{"compound": "RuCo3Mo4W2", "space_group": "Amm2, no. 38", "method": "SevenNet-l3i5 (machine-learned potential)", "remark": "doubtful: the cell and its end members may not have kept one structure", "ΔE_mix vs. I4mm WMo2Co2 and I4mm WMo2Ru2 [meV/atom]": -3.808}